First-principles data

Rb2KTlBr4 (P2/m) was studied in DFT (LDA), where its mean atomic volume equals 34.9 Å³/atom.